Computed values

Sr2HFCl2 (#115) | r2SCAN (remark: without LO-TO splitting) | maximum zone-center phonon frequency (no LO-TO splitting) 916 cm⁻¹
Hf2Si (I4/mcm), +2% uniaxial strain along [110] | r2SCAN (remark: without LO-TO splitting) | maximum zone-center phonon frequency (no LO-TO splitting) 346 cm⁻¹
CaCuTeF (P4/nmm) | PBEsol (remark: without LO-TO splitting) | maximum zone-center phonon frequency (no LO-TO splitting) 287 cm⁻¹
Ba2CuO2F (#166), (0001) in-plane biaxial strain of +2% | PBEsol (remark: without LO-TO splitting) | maximum zone-center phonon frequency (no LO-TO splitting) 639 cm⁻¹